1. amorphous ternary oxide containing gallium and zinc in a mole ratio of 1 to 1, Zn atom (neighbours O at 1.93, 1.99, 2.01 and 2.05 Å; nearest metal Zn at 3.16 Å; 2.34 Å from the defect) at interstitial H (charge +1; as a hydroxyl; nearest metals Zn at 2.3 Å, Ga at 2.6 Å, Ga at 2.6 Å, Zn at 2.6 Å and Zn at 2.7 Å): HSE06 ΔSCF on r2SCAN geometries (remark: not checked against measurements; a learned potential made the glass; without the cell's charged background, about 0.2 eV higher per unit of positive charge) ΔBE(Zn 2p) relative to the Zn mean in the defect-free film 0.73 eV
2. baddeleyite (ZrO2), H interstitial next to Al replacing Zr, charge -1, spin 1/2, about C1 symmetry, nucleus: Al with 6 O at 1.88 to 2.10 Å, part of the defect, 4.25 Å from the atom with the most spin: DD-PBE0 on HSE06 geometries (remark: this charge is never the stable one; the isotropic part lacks core polarization) ²⁷Al Fermi contact coupling A_iso 0.30 MHz, ²⁷Al anisotropic hyperfine constant b (A∥ = a + 2b) 0.12 MHz
3. perovskite-type SrZrO3 in which tin replaces 4 of the zirconium atoms in 8 formula units, one special quasirandom structure relaxed to zero stress, space group P-1, pseudocubic a ≤ b ≤ c: PBEsol on r2SCAN+rVV10 geometries (remark: not checked against measurements) mean Born effective charge Z*aa of Sn 4.45 e, ⟨Z*bb⟩ of Sn 4.44 e, average Born effective charge of Sn along the c axis 4.44 e, mean Born effective charge Z*aa of O -2.52 e, ⟨Z*bb⟩ of O -2.54 e, average Born effective charge of O along the c axis -2.54 e
4. amorphous In-Ga-Zn oxide (In:Ga:Zn = 3:1:1), Ga atom (bonded to 5 O; 3.18 Å from the defect) at an O vacancy holding one H (charge +1; as H on metal; the missing O was bonded to 3 In and 1 Zn; nearest metals In at 2.1 Å, In at 2.2 Å, Zn at 2.2 Å, In at 2.4 Å and Ga at 2.9 Å): r2SCAN (remark: not checked against measurements; a learned potential made the glass; without the cell's charged background, about 0.2 eV higher per unit of positive charge; with the core hole its sign may differ) initial-state Ga 1s binding energy relative to the average for gallium in the defect-free film 0.13 eV, initial-state contribution to the Ga 1s binding energy shift, referenced to the same atom with no defect present -0.02 eV
5. Ti3SiC2 (#194), vacancy-mediated Cd diffusion, occupying the Si lattice site, associated with a missing Si atom: r2SCAN net atomic charge of Cd from Bader analysis, lowest-energy state -0.70 e, local magnetic moment on Cd in the most stable configuration 0 Bohr magnetons, defect-induced volume change upon relaxation, lowest-energy state 8.0 Å³, d_min(Cd-Ti) in the lowest-energy configuration 2.77 Å, d_min(Cd-Si) in the lowest-energy configuration 3.00 Å
6. substrate-free HfO2 film 6 cation layers thick, cut parallel to the (010) plane of the non-polar Pbcn crystal, orientation given for a 4.9 × 5.7 × 5.2 Å bulk cell, each surface carrying 2 adsorbed H2O per 25 Å²: PBEsol on r2SCAN+rVV10 geometries (remark: not checked against measurements) bulk energy of the parent phase with respect to monoclinic P21/c bulk 133.1 meV per cation
7. Si, substitutional Be impurity, charge -1, spin 1/2, about Cs symmetry, nucleus: Si with 4 Si at 2.36 to 2.37 Å, 3.91 Å from the atom with the most spin, mean of 2 alike: r2SCAN on HSE06 geometries (remark: probably depends on the cell's size; the isotropic part lacks core polarization) ²⁹Si Fermi contact term -9.57 MHz, axial spin-dipolar term b of the ²⁹Si A-tensor (A∥ = a_iso + 2b) -3.79 MHz
8. amorphous ternary oxide containing gallium and zinc in a mole ratio of 2 to 1, O atom (bonded to 2 Ga and 1 Zn; 2.70 Å from the defect) at interstitial H (charge -1; as a hydroxyl; nearest metals Ga at 2.4 Å, Zn at 2.6 Å, Zn at 2.7 Å, Zn at 3.1 Å and Ga at 3.2 Å): r2SCAN (remark: not checked against measurements; a learned potential made the glass; metals trap two of the electrons; without the cell's charged background, about 0.2 eV higher per unit of positive charge; with the core hole its sign may differ) initial-state O 1s binding energy relative to the average for oxygen in the defect-free film 0.36 eV, initial-state contribution to the O 1s binding energy shift, referenced to the same atom with no defect present 0.09 eV